Computed values

| Crystal | Symmetry | Functional | Ge NQCC (absolute value) [MHz] | Highest Ge NQR frequency [MHz] |
|---|---|---|---|---|
| hexagonal La₃RhIn₃Ge₂ (lanthanum rhodium indium germanide) | P-62m | r²SCAN | 61.0 | 10.2 |